DFT results

| Crystal | Space group | Functional | Result |
|---|---|---|---|
| PtAu2Sn2Bi2 | C2/m, monoclinic | DFT (r2SCAN) | nearest neighbours (Pt–Sn) 2.71 Å; nearest neighbours (Pt–Bi) 2.77 Å; nearest neighbours (Au–Sn) 2.84 Å |
| HgGa2Se2S2 | C2, monoclinic | r²SCAN+rVV10 | nearest neighbours (Ga–S) 2.28 Å; nearest neighbours (Ga–Se) 2.41 Å; nearest neighbours (Hg–S) 2.57 Å |
| Ca2TiIr4Ge3 | P-4m2, tetragonal | DFT (r2SCAN) | nearest neighbours (Ir–Ge) 2.47 Å; nearest neighbours (Ti–Ir) 2.53 Å; nearest neighbours (Ca–Ge) 3.14 Å |
| C14H10Br2HgN4S2 | C2/c | r²SCAN+rVV10 | nearest neighbours (C–H) 1.08 Å; nearest neighbours (C–N) 1.32 Å; nearest neighbours (C–S) 1.76 Å; nearest neighbours (Hg–N) 2.49 Å; nearest neighbours (Hg–Br) 2.55 Å |
| BaCu2S3 | Immm | DFT (r2SCAN) | nearest neighbours (Cu–S) 2.33 Å; nearest neighbours (Ba–S) 3.17 Å |
| FePdPtAg | P4mm | DFT (r2SCAN) | nearest neighbours (Fe–Pt) 2.59 Å; nearest neighbours (Fe–Pd) 2.61 Å; nearest neighbours (Pd–Ag) 2.86 Å |
| RbBi2CuBr8 | P-1 | r²SCAN+rVV10 | nearest neighbours (Cu–Br) 2.25 Å; nearest neighbours (Bi–Br) 2.69 Å; nearest neighbours (Rb–Br) 3.27 Å |
| Ti4ZnC3 | P63/mmc, hexagonal | DFT (r2SCAN) | nearest neighbours (Ti–C) 2.07 Å; nearest neighbours (Ti–Zn) 2.87 Å |
| Fr2PoO3 | P-3 | r²SCAN+rVV10 | nearest neighbours (Po–O) 1.97 Å; nearest neighbours (Fr–O) 3.08 Å |
| KGdSe4 | P4/nbm, tetragonal | r²SCAN+rVV10 | nearest neighbours (Se–Se) 2.40 Å; nearest neighbours (Gd–Se) 2.99 Å; nearest neighbours (K–Se) 3.39 Å |
| ZnCr3O(PO4)3 | P21/m, monoclinic | r²SCAN+U | nearest neighbours (P–O) 1.49 Å; nearest neighbours (Cr–O) 1.89 Å; nearest neighbours (Zn–O) 1.97 Å |
| Cs3Cu2CdCl9 | C2/m | r²SCAN+U+rVV10 | nearest neighbours (Cu–Cl) 2.30 Å; nearest neighbours (Cd–Cl) 2.46 Å; nearest neighbours (Cs–Cl) 3.47 Å |